{"compound": "Mo2TiS8", "space_group": "No. 164", "method": "rev-vdW-DF2", "remark": "doubtful: the gap is so narrow that the bands may be inverted", "orientationally averaged effective hole mass (harmonic average) [m0]": 0.639}